[r2SCAN on HSE06 geometries] wurtzite AlN (P63mc), Zr on Al's site next to a vacancy of Al, charge -1, spin 1/2, about C1 symmetry, nucleus: N with 3 Al at 1.87 to 1.89 Å, with the most spin (remark: in a test radical the isotropic part was over 25% off the all-electron value): ¹⁴N Fermi contact hyperfine constant = 49.8 MHz, nitrogen-14 anisotropic hyperfine parameter (A∥ − a)/2 = 36.0 MHz